We ran Boltzmann equation in PET-OMat, on a structure that the potential relaxed and DFT didn't on alpha-CuMoO4 (P-1) (temperature: 300) and found that its average phonon linewidth-to-frequency ratio at 300 K from the Boltzmann transport equation with a machine-learned interatomic potential is 5.45 %, its ratio of coherences' conductivity κ_C to total lattice thermal conductivity at 300 K (Boltzmann equation, machine-learned force field) is 42.64 %, its relative weight of the four-phonon channel in the scattering of phonons that carry heat, from MLIP-based Boltzmann transport at 300 K is 22.1 % and its phonon mean-free-path at a normalised accumulated thermal conductivity of 0.5 at 300 K (Peierls–Boltzmann equation, ML interatomic potential) is 6.8 nm.

We ran Boltzmann equation in PET-MAD, on a structure that the potential relaxed and DFT didn't on LiZnAuSnTe4 (I-4, no. 82) (temperature: 300) and found that its average phonon linewidth-to-frequency ratio at 300 K from the Boltzmann transport equation with a machine-learned interatomic potential is 20.54 %.

When ZnTaWN3 (R3m, no. 160) (temperature: 300) is calculated with Boltzmann equation in PET-MAD, on a structure that the potential relaxed and DFT didn't, the average phonon linewidth-to-frequency ratio at 300 K from the Boltzmann transport equation with a machine-learned interatomic potential is 0.80 %, the ratio of coherences' conductivity κ_C to total lattice thermal conductivity at 300 K (Boltzmann equation, machine-learned force field) is 0.00 %, the relative weight of the four-phonon channel in the scattering of phonons that carry heat, from MLIP-based Boltzmann transport at 300 K is 10.0 % and the phonon mean-free-path at a normalised accumulated thermal conductivity of 0.5 at 300 K (Peierls–Boltzmann equation, ML interatomic potential) is 83.0 nm.

We ran Boltzmann equation in PET-MAD, on a structure that the potential relaxed and DFT didn't on LiCuCl4 (P2_1/c, no. 14) (temperature: 300) and found that its average phonon linewidth-to-frequency ratio at 300 K from the Boltzmann transport equation with a machine-learned interatomic potential is 11.13 %.

We ran Boltzmann equation in PET-MAD, on a structure that the potential relaxed and DFT didn't on K4CaC3N6 (Im-3m, no. 229) (temperature: 300) and found that its average phonon linewidth-to-frequency ratio at 300 K from the Boltzmann transport equation with a machine-learned interatomic potential is 13.10 %.

When Cs2HgGeTe4 (C2/c) (temperature: 300) is calculated with Boltzmann equation in PET-MAD, on a structure that the potential relaxed and DFT didn't, the average phonon linewidth-to-frequency ratio at 300 K from the Boltzmann transport equation with a machine-learned interatomic potential is 9.50 %.

When Cs3AlBi2 (C2/m, no. 12) (temperature: 300) is calculated with Boltzmann equation in PET-MAD, on a structure that the potential relaxed and DFT didn't, the average phonon linewidth-to-frequency ratio at 300 K from the Boltzmann transport equation with a machine-learned interatomic potential is 8.07 %.

When Sr4SnBr10 (P4/n, no. 85) (temperature: 300) is calculated with Boltzmann equation in PET-MAD, on a structure that the potential relaxed and DFT didn't, the average phonon linewidth-to-frequency ratio at 300 K from the Boltzmann transport equation with a machine-learned interatomic potential is 16.00 %.